DFT results

At the LDA level, a sheet of MoTeSe shows an ionization energy of 5.31 eV.
At the vdW-DF level, trigonal Sr₅Ta₂Nb₂O₁₅ (P3̄m1, trigonal) shows a hole mass (harmonic mean over directions) of 1.465 m_e.
According to LDA, a (001) thin film of CoFe (roughly 8 Å in thickness, a {110} face of the cubic parent, outermost iron substituted with ruthenium) has a work function of 5.65 eV.
At the PET-MAD-S 1.6+D3(BJ) (machine-learned potential) level, monoclinic ordered Al₀.₆In₀.₂Ga₀.₂As (Pm, monoclinic) shows a bulk modulus of 66 GPa.
According to LDA, Ti_Mn× in rhombohedral MgMnTi₂O₆ (R3, rhombohedral) (40-atom supercell) has a net spin moment of the cell of 17 μB and a largest spin moment on one atom of 4.583 μB.
According to PBEsol, the orthorhombic Na₅LiC₆(010) surface (Imm2, orthorhombic) (18.2 Å slab) has a calculated band gap of 3.19 eV.
At the PBEsol level, the orthorhombic TiCoSi(100) surface (Pnma, orthorhombic) (9.1 Å slab) shows a surface energy of 2.94 J/m2.
At the PBEsol level, Va_I× (site 2 of 2) in orthorhombic TlGeI₃ (Cmcm, orthorhombic) (supercell size: 30 atoms, reference: pure elements) (remark: doubtful: it includes the strain energy of another functional's geometry) shows a defect formation energy of 2.58 eV.
At the LDA level, a neutral Si vacancy (site 1 of 2) in SnSi6Ge7 (R3) (28-atom cell, from the pure elements) shows a defect formation energy of 2.76 eV.
At the PBEsol level, Te_Se in orthorhombic ordered Mg₀.₅Cd₀.₅S₀.₅Se₀.₅ (Pmm2, orthorhombic) (substitution level 1/8) shows a lattice constant a of 4.183 Å, a lattice constant b of 4.190 Å, a lattice constant c of 5.850 Å, a mean distance from the doped site to its 4 nearest neighbours of 2.743 Å and a change in volume per atom of 1.394 %.
According to rev-vdW-DF2, B_Ga× in rhombohedral GaBNSb (R3m, rhombohedral) (supercell size: 28 atoms, reference: pure elements) has a defect formation energy of 2.08 eV.
At the LDA level, the tetragonal indium(II) telluride(101) surface (I4/mcm, tetragonal) (11.0 Å slab) shows an ionization energy of 4.93 eV.
At the r2SCAN level, a neutral Ta-on-Mo antisite in TaMoS4 (P-6m2) (24-atom cell) (remark: doubtful) shows a density of states within about 0.4 eV of the Fermi level of 0.427 states/eV per atom.
At the LDA level, Va_B× in trigonal TiNbB₄ (P3̄m1, trigonal) (supercell size: 54 atoms, reference: pure elements) (remark: doubtful: it includes the strain energy of another functional's geometry) shows a defect formation energy of 1.70 eV.
According to PET-MAD-S 1.6 (machine-learned potential), a neutral Hf vacancy in Hf2InC MAX phase (P63/mmc) (32-atom cell, from the pure elements) has a defect formation energy of 4.27 eV.
According to PBE+D3, Fᵢ× in cassiterite (tin(IV) oxide) (24-atom supercell) has a net spin moment of the cell of 1 μB and a largest spin moment on one atom of 0.337 μB.